First-principles data

MACE-MPA-0 (machine-learned potential) run on RuIr [P-6m2], (11-20) surface, 5.4 Å film finished: surface energy γ = 3.2 J m-2